DFT results

When monoclinic Mo4WAl (C2/m) is calculated with SevenNet-0 (machine-learned potential), the transverse acoustic velocity vT in polycrystalline form is 1.535 km s⁻¹ and the Debye temperature from elastic wave velocities is 207.0 K.
When tetragonal La4Y4BiSb3 (I4mm) is calculated with r2SCAN, the transverse acoustic velocity vT in polycrystalline form is 2.311 km s⁻¹ and the Debye temperature from elastic wave velocities is 241.3 K.
We ran PET-OMat-S (machine-learned potential) on monoclinic RbTl2ClBr2 (Cm) and found that its transverse acoustic velocity vT in polycrystalline form is 1.175 km s⁻¹ and its Debye temperature from elastic wave velocities is 115.6 K.
We ran PBEsol on tetragonal Cu4MnTe4 (I-42m) and found that its transverse acoustic velocity vT in polycrystalline form is 1.792 km s⁻¹ and its Debye temperature from elastic wave velocities is 212.8 K.